Computed values

[r²SCAN] Se4V5 (C2/m, No. 12) (remark: metallic, and in good metals electrons carry most of the heat): bulk over shear modulus = 1.46, longitudinal sound speed = 4.52 km/s, transverse sound speed = 2.70 km/s, mean sound speed = 2.99 km/s, Debye temperature = 337 K, minimum lattice thermal conductivity = 0.79 W/(m K)
[r2SCAN+U] CrNiO12V4 (P1, No. 1): field gradient Vzz (Ni) = -3.07 ×10²¹ V/m², field gradient's asymmetry (Ni) = 0.12, quadrupole coupling size (Ni) = 12.0 MHz, highest NQR line (Ni) = 6.03 MHz, field gradient Vzz (Cr) = -4.57 ×10²¹ V/m², field gradient's asymmetry (Cr) = 0.16
[GW (G₀W₀@r2SCAN)] beta-silicon nitride: theoretical band gap = 6.74 eV [expt.: Si3N4 (amorphous): band gap = 5.0 eV (approximate value)]
[r²SCAN] AuPdSc (I4mm, No. 107): states at the Fermi level per eV per atom of its element (Sc 3d) = 0.87, states at the Fermi level per eV per atom of its element (Pd 4d) = 0.12, states at the Fermi level per eV per atom of its element (Au 5d) = 0.039